Computed values

- aqueous-phase scission of the aluminum–arsenic bond in Al(OH)₂(H₂O)-AsH₂ (a molecular model for AlAs) by HBr, explicit solvation by 3 extra waters, 1 molar etchant in preassociated form, direct channel, not via an adduct: ωB97M-V/C-PCM//B3LYP-D4 (remark: this method missed its lab check; includes the metal's uptake of water; the metal may hold too few waters) G_rel of the reactant complex (RC) at 25 °C, with the infinitely separated reactants set to zero -37.0 kJ mol⁻¹, free energy of TS1 (H transfer) relative to isolated reactants at 25 °C 25.0 kJ mol⁻¹, relative Gibbs free energy of the intermediate at 25 °C (bond not yet cleaved, nothing new on the metal centre apart from water, separated reactants = 0) -68.2 kJ mol⁻¹, ΔG of TS2 relative to the separated reactants (Al–Br formation and Al–As cleavage, 25 °C) -26.6 kJ mol⁻¹, Gibbs energy ΔG of the post-reactive complex relative to the reactants at infinite separation (25 °C) -84.1 kJ mol⁻¹
- uncovered (110) face of molybdenum, band of the antisymmetric stretch of H bonded to Mo and Si (mixed with the symmetric stretch of H bonded to Mo and Si; one mode per cell) at the reacting site before the step SiH2* → SiH* + H* (earlier: SiH4 dissociates at its bond to H, then the fragment gives H to the face), 1.1 nm² surface cell: r2SCAN+rVV10 (remark: such values missed their lab check in r2SCAN+rVV10) harmonic vibrational frequency 1046 1/cm, ω_harm (D in place of H) 752 1/cm
- bare Al(111), C atom (in C6H18N3Sn; bonded to 3 H and N; one of 6 alike) of reacted Sn(NMe2)4 (split into C6H18N3Sn (on Al) and C2H6N (on Al)), coverage 0.91 per nm²: PBEsol ΔSCF on r2SCAN+rVV10 geometries (remark: its lab check passed, but had no case like this; other products may be lower) BE(C 1s) relative to the Fermi edge with single-line experimental calibration 285.40 eV
- a-SiO₂ (4.1 OH/nm²), C atom (in C2H7O2Si; bonded to 3 H and Si) of the adsorbed product of the step O-SiMe(OMe)2* + H2O → O-SiMe(OH)(OMe)* + MeOH (earlier: SiMe(OMe)3 binds at O-H and loses OMe as MeOH), coverage 0.69 × 10¹⁴ cm⁻²: r2SCAN ΔSCF on r2SCAN+rVV10 geometries (remark: not checked against measurements; one small patch, and a learned potential made the glass; the surface is metastable, as it has a lower form; the product may have lower forms) core-level C 1s binding-energy shift (relative to C bonded to 3 H and Si in gaseous SiMe(OMe)3) 0.03 eV, initial-state part of the C 1s shift (relative to C bonded to 3 H and Si in gaseous SiMe(OMe)3) 0.50 eV, final-state (screening) part of the C 1s shift (relative to C bonded to 3 H and Si in gaseous SiMe(OMe)3) -0.47 eV
- unsupported 8-cation-layer ZrO₂ (011) slab cleaved from the antipolar Pbca phase, indexed with a = 10.1 Å, b = 5.3 Å, c = 5.1 Å, coverage of 6 H₂O per 74 Å² on each surface: one-shot HSE06 on r2SCAN+rVV10 orbitals and geometries (remark: not checked against measurements; some molecules are loosely bound and turn easily; sensitive to the arrangement of H) ΔIP vs. bare film (bulk VBM reference, mean of both surfaces) -0.63 eV
- α-Al2O3 (R-3c), Rh on Al's site, charge -1, spin 1/2, about C1 symmetry, nucleus: Rh with 6 O at 2.03 to 2.21 Å, part of the defect and with the most spin: PBEsol on HSE06 geometries (remark: transition-metal guests' couplings missed their lab check; the orbital term is left out, and may be large) ¹⁰³Rh isotropic hyperfine parameter a 28.0 MHz, anisotropic ¹⁰³Rh hyperfine constant b (A∥ = a + 2b) -26.2 MHz
- Si(100)-(2×1), with one Cl on each dimer atom, surface Si atom (bonded to 3 Si, and to O of the adsorbate; 1.9 Å below the adsorbate-free surface's top heavy atom) beside reacted BuPO3H2 (bonded to the surface, from which Cl came loose), coverage 0.42 per nm²: PBEsol ΔSCF on r2SCAN+rVV10 geometries (remark: its lab check passed, but had no case like this; other products may be lower) Si 2p3/2 binding energy (referenced to the vacuum level of the adsorbate-free surface, calibrated to one measured line) 106.15 eV, EB(Si 2p3/2) − EB(substrate Si 2p3/2) 1.14 eV
- the aqueous cleavage of the In-P bond of In(OH)2(H2O)-PH2 (a cluster model of InP) by water, 4 further explicit waters, in pure water, hydrolysis: LC-ωPBE-D3(BJ)/SMD//B3LYP-D4 (remark: this method missed its lab check; in ωB97M-V/SMD it lies below a neighboring minimum, so is no barrier from that side; includes the metal's uptake of water; the metal may hold too few waters) Gibbs free energy of TS2 (In–P bond cleavage) relative to the separated reactants at 25 °C 23.8 kJ mol⁻¹